methyl-terminated amorphous SiO2 with residual OH (2.8 Si-CH3 and 1.4 OH per nm²), a model of SiOCH, reaction O-H* + HfCp(OMe)3 → O-Hf(C5H5)(OMe)2* + MeOH (HfCp(OMe)3 = (cyclopentadienyl)trimethoxohafnium), 10 Pa gas pressure, 1.45 nm² cell by transition-state theory on r2SCAN+rVV10 (remark: not checked against measurements; one patch of a glass that a learned potential made; the slab may have a lower form) -> Arrhenius activation energy of desorption of the gaseous product (250 °C) 0.49 eV, log10 of the prefactor of desorption of the gaseous product in s⁻¹ (250 °C) 17.0, log10 of the rate constant of desorption of the gaseous product in s⁻¹ (250 °C) 12.3
amorphous TiO2 with 4.1 OH per nm², reaction [C2H5O]* + MoO2Cl2 → Cl* + [C2H5O]MoO2Cl at a full inhibitor layer of ethanol (bound by EtOH + OH* → C2H5O* + H2O; 4.1 per nm²), less one molecule per cell,, 1.46 nm² cell, gas at 10 Pa by transition-state theory on HSE06-D3(BJ)//r2SCAN+rVV10 (remark: not checked against measurements; in the adsorbed product the ligand only bridges to the surface; one patch of a glass that a learned potential made; with estimated vibrations) -> Arrhenius activation energy of desorption of the gaseous product (400 °C) 1.52 eV, log10 of the rate constant of desorption of the gaseous product in s⁻¹ (400 °C) 7.7
amorphous HfO2 with 6.7 OH/nm², reaction O-H* + HfCpCl3 → O-HfCl3* + CpH (HfCpCl3 = trichloro(cyclopentadienyl)hafnium) at a full inhibitor layer of bis(dimethylamino)dimethylsilane (bound by SiMe2(NMe2)2 + H* → SiC4H12N* + C2H7N; 1.7 per nm²), less one molecule per cell,, 10 Pa gas pressure, 1.19 nm² cell by transition-state theory on HSE06-D3(BJ)//r2SCAN+rVV10 (remark: not checked against measurements; includes a rearrangement of the surface; one patch of a glass that a learned potential made; other bonds change too; with estimated vibrations) -> Arrhenius activation energy of desorption of the gaseous product (250 °C) 0.88 eV, log10 of the rate constant of desorption of the gaseous product in s⁻¹ (250 °C) 8.3
amorphous Al2O3 with 7.2 F per nm², reaction F* + HfCl4 → Cl* + HfFCl3, 1.11 nm² cell, gas at 10 Pa by transition-state theory on optB88-vdW//r2SCAN+rVV10 (remark: not checked against measurements; one patch of a glass that a learned potential made; other bonds change too; the slab has a lower form; with estimated vibrations) -> Arrhenius activation energy of desorption of the gaseous product (250 °C) 1.45 eV, log10 of the rate constant of desorption of the gaseous product in s⁻¹ (250 °C) 4.4
OH/NH-covered β-Si3N4(0001), with 6.0 OH nm⁻² and 6.0 NH nm⁻², reaction O-H* + Hf(NO3)4 → O-Hf(NO3)3* + HNO3, 10 Pa gas pressure, 1.50 nm² cell by transition-state theory on r2SCAN+rVV10 (remark: not checked against measurements; the slab has a lower form) -> Arrhenius activation energy of desorption of the gaseous product (250 °C) 0.76 eV, log10 of the prefactor of desorption of the gaseous product in s⁻¹ (250 °C) 19.1, log10 of the rate constant of desorption of the gaseous product in s⁻¹ (250 °C) 11.8
Cl-terminated Si(100)-(2×1), one Cl per surface dimer atom, reaction Mo(CO)6 → Mo(CO)5* + CO, 10 Pa gas pressure, 1.18 nm² cell by transition-state theory on optB88-vdW//r2SCAN+rVV10 (remark: not checked against measurements) -> Arrhenius activation energy of desorption of the gaseous product (250 °C) 0.10 eV, log10 of the rate constant of desorption of the gaseous product in s⁻¹ (250 °C) 12.4
hydroxylated ZrO2(-111) in the monoclinic phase, with 4.5 bridging OH/nm², reaction O-H* + SiMe3(NMe2) → O-SiMe3* + HNMe2 (SiMe3(NMe2) = (dimethylamino)trimethylsilane), 10 Pa gas pressure, 1.33 nm² cell by transition-state theory on r2SCAN+rVV10 (remark: not checked against measurements) -> Arrhenius activation energy of desorption of the gaseous product (250 °C) 0.37 eV, log10 of the prefactor of desorption of the gaseous product in s⁻¹ (250 °C) 16.0, log10 of the rate constant of desorption of the gaseous product in s⁻¹ (250 °C) 12.5
amorphous Ta2O5 with 4.7 OH/nm², reaction O-H* + Hf(NEtMe)4 → O-Hf(NEtMe)3* + HNEtMe (Hf(NEtMe)4 = tetrakis(ethylmethylamido)hafnium), 10 Pa gas pressure, 1.27 nm² cell by transition-state theory on rev-vdW-DF2//r2SCAN+rVV10 (remark: not checked against measurements; an upper limit; one patch of a glass that a learned potential made; the slab has a lower form) -> Arrhenius activation energy of desorption of the gaseous product (250 °C) 0.79 eV, log10 of the rate constant of desorption of the gaseous product in s⁻¹ (250 °C) 10.7